initially unpassivated NbN(100) with hydrogen adsorbed to an areal density of 10.3 atoms/nm², A = 0.78 nm² per surface cell by r2SCAN+rVV10 (remark: a rebuilt layer, which a real surface needn't reach) -> initial mean Bader charge of surface Nb later bonded to 1 added H 1.78 e, avg. Bader partial charge, surface Nb carrying 1 added H, after modification 1.78 e, starting mean length of the surviving Nb–N back bonds at surface Nb to which 1 added H will be bonded 2.195 Å, mean bond distance from surface Nb carrying 1 added H to its back-bonded N neighbors, intact bonds, after modification 2.206 Å